Computed values

Task: estimate the r2SCAN+rVV10//rev-vdW-DF2 result for *Mo(CH2CHCHCH2)3 → *Mo(CH2CHCHCH2)2(CH2CHCCH2) + *H on NH*-precovered Mo(110), 9.1 NH* nm⁻² (slab area 1.75 × 10⁻¹⁴ cm² per cell) (remark: the same calculation in rev-vdW-DF2 missed its lab check on clean surfaces' barriers; an adsorbed state may be short-lived; the layer has a lower arrangement that the search missed).
Answer: activation barrier relative to the adsorbed reactant 0.56 eV

Q: What does rev-vdW-DF2 give for the reaction RhH(PF3)4* → RhH(PF3)3* + PF3* on Rh(111) precovered with 5.7 CO per nm² (1.57 nm² cell) (remark: this method missed its lab check on clean surfaces' barriers)?
A: The activation barrier relative to the adsorbed reactant is 0.06 eV.

Task: estimate the rev-vdW-DF2 result for the reaction Ru(acac)2(CO)2* → Ru(acac)(CO)2* + acac* on Ru(0001) precovered with 5.0 CH3 per nm² (1.59 nm² cell, acac: acetylacetonate) (remark: this method missed its lab check on clean surfaces' barriers).
Answer: activation barrier relative to the adsorbed reactant 1.43 eV